DFT results

Calculations on the sublimation 1/2 Zr2(C8H13O3)2(OiPr)6(s) → ZrC17H34O6(g) (C8H13O3 has SMILES CC([O-])=CC(=O)OC(C)(C)C) (molecular crystal, space group P-1, 2 formula units per primitive cell) with r2SCAN+rVV10//rev-vdW-DF2 (remark: the same calculation in rev-vdW-DF2 missed its lab check on differences between like compounds) yield a static-lattice sublimation energy of 192.0 kJ/mol and a sublimation enthalpy ΔH_sub at 298 K of 188.0 kJ/mol. Calculations on a freestanding (100)-oriented monoclinic HfO₂ (P21/c) thin film with a thickness of 6 cation layers (with 2 HF taken up on each face per 27 Å² cell) with LDA on r2SCAN+rVV10 geometries (remark: not checked against measurements) yield a surface energy γ (mean of both faces, relative to the crystal and free HF at 0 K) of -0.94 J/m², an excess energy over the bulk monoclinic (P21/c) polymorph and free HF molecules at 0 K of -266.8 meV per cation and an integral adsorption energy per HF, starting from the uncovered film (negative for exothermic uptake) of -2.528 eV. Calculations on a Cl atom (bonded to Ta, and to Si of the surface) of intact adsorbed TaCl5 on clean NiSi(010) slab (Miller indices referred to the Pnma cell with b shortest) (coverage 0.89 per nm²) with RPBE ΔSCF on r2SCAN+rVV10 geometries (remark: not checked against measurements; the thin slab distorts; the surface is metastable, as it has a lower form; at best metastable, as a reacted form is lower) yield a chemical shift ΔEb of the Cl 2p3/2 photoelectron line against TaCl₅ vapour (Cl on Ta, 2.32 Å from its non-hydrogen neighbour) once the substrate's work function before adsorption is added of -1.53 eV. Calculations on missing O atom near the interface of amorphous HfO₂ with amorphous Al₂O₃ (1.9 Å into the amorphous Al2O3 from interface 1, total charge 0, reaction: the O vacancy + H2 → 2 H on its cations) with HSE06 hybrid DFT (remark: one path at one site in one model; not checked against measurements) yield an activation energy of the forward reaction of 0.91 eV, an activation energy for the reverse reaction, Ea,r of 2.04 eV and a ΔE = E_final − E_initial of -1.13 eV. With HSE06-D3(BJ)//r2SCAN+rVV10, we obtain for the etch step (*Si)3SiCl + HF(g) → (*Si)2SiClF + *SiH (HF breaking the Si-Si back bond) on Si(111) terminated with one Cl per outermost Si atom (1.15 nm² cell) (remark: not checked against measurements) an energy of adsorption before the reaction step (negative if bound) of -0.13 eV. Calculations on a Ga atom (neighbours O at 1.81, 1.88, 1.90 and 1.95 Å; nearest metal Ga at 2.75 Å; 2.08 Å from the defect) at an O vacancy (charge +1; the missing O was bonded to 3 Ga; nearest metals Ga at 1.7 Å, Ga at 2.0 Å, Ga at 2.1 Å, Ga at 2.8 Å and Ga at 3.4 Å) in amorphous oxide with a metal composition of In:Ga:Zn = 1:4:1 with HSE06 on r2SCAN geometries (remark: a learned potential made the glass; this form is never the stable one in HSE06) yield a s-projected atomic spin population (PAW sphere) of 0.004 electrons, a p-orbital spin population in the atom's PAW sphere of 0.005 electrons and an atomic d spin population ρd within the PAW radius of 0.005 electrons. With r2SCAN with HSE06 band edges + a hydrogenic model with r2SCAN's band mass, we obtain for Ga on Zn's site in wurtzite ZnO [P63mc] (in the growth that favours it most, with chemical potentials relative to the elements of -0.48 eV for Ga and 0 eV for Zn) (remark: not checked against measurements) a defect formation energy at the valence band maximum (q = 0) of -0.08 eV. Calculations on the reaction O-H* + MoOF4 → O-MoF4(OH)* on hydroxylated monoclinic ZrO₂ (1̄11) surface with a bridging OH density of 4.5 nm⁻² (1.33 nm² cell) with r2SCAN+rVV10 (remark: other bonds change too) yield a H-O distance of the bond formed in the reaction, in the product geometry of 0.97 Å and a Mo-O distance of the bond formed in the reaction, in the product geometry of 1.72 Å. Calculations on gaseous TeCl(SMe) (name: chloro(methanethiolato)tellurium) with ωB97M-V//ωB97X-D3(BJ) (remark: not checked against measurements; spin-contaminated) yield an anion vertical detachment energy of 3.30 eV. With harmonic transition-state theory on optB88-vdW//rev-vdW-DF2, we obtain for the reaction NH* + O* → OH* + N* on Si-terminated MnP-type RhSi(011) (axes b < a < c) (remark: the same calculation in rev-vdW-DF2 missed its lab check on barriers; a lower minimum lies just before the saddle) a log10(kf/s⁻¹) at 200 °C, per site at unit coverages of 13.0, a log10(kf/s⁻¹) at 300 °C, per site at unit coverages of 13.1 and a log10(kf/s⁻¹) at 400 °C, per site at unit coverages of 13.1. Calculations on anatase TiO₂ co-doped with 1 Sr on Ti and 2 F on O sites per 8 formula units (lowest arrangement found, stress-free, space group P-42m, the ideal anatase cell's axes a ≤ b) with DFT-LDA (remark: the same calculation in r2SCAN+rVV10 missed its lab check) yield an a-axis soft-mode frequency of 192 cm⁻¹, a wavenumber of the soft transverse optical phonon polarised along b of 192 cm⁻¹, an ω_soft (E ∥ c) of 256 cm⁻¹, an a-axis soft-mode contribution normalized to the a-axis ionic dielectric constant of 0.12, a soft-mode share of the b-axis lattice permittivity of 0.12 and a soft-mode dielectric strength normalised to the sum over all polar phonons (E ∥ c) of 0.15. Calculations on bond cleavage in isolated Fe(CO)₃(N₂)⁻ giving Fe(CO)₂(N₂)⁻ + CO with ωB97M-V//ωB97X-D3(BJ) (remark: not checked against measurements; the double hybrid and the other functionals disagree; spin-contaminated) yield an energy of dissociation at 0 K of 1.75 eV. Calculations on gaseous SiF4 with ωB97X-D3(BJ) yield a net dipole moment of 0.00 D. With optB88-vdW//rev-vdW-DF2, we obtain for Ni(CH3NC(CH3)NCH2) adsorbed on Ni-terminated δ-Ni2Si(100) (axes b < a < c) (remark: the same calculation in rev-vdW-DF2 missed its lab check) a formation energy ΔEf with respect to solid nickel and gaseous CH₄, NH₃ and H₂ of 3.35 eV. With HSE06 hybrid DFT, we obtain for interstitial N₂ in amorphous In-Zn-O (In:Zn = 5:1) (at a site beside a void where it rests at charge 0 as an N2 molecule, with N bonded to no metal, and N bonded to no metal, Fermi level at the conduction band minimum, against N2 gas) (remark: a learned potential made the glass; not checked against measurements; without dispersion; one site in one model) a defect formation energy, q = 0 of 0.77 eV. With RPBE//r2SCAN+rVV10, we obtain for an inhibitor layer of 1,3-diisopropylimidazol-2-ylidene (bound by IiPr → C9H15N2* + ½ H2) on clean (110) surface of molybdenum (1.54 nm² cell) (remark: r2SCAN+rVV10 missed its lab check on layers' densities and losses) a coverage-dependent reaction energy per added molecule (0 to 0.7 molecules per nm²) of -0.87 eV, a coverage-dependent reaction energy per added molecule (0.7 to 1.3 molecules per nm²) of -0.39 eV and a coverage-dependent reaction energy per added molecule (1.3 to 2 molecules per nm²) of 1.70 eV.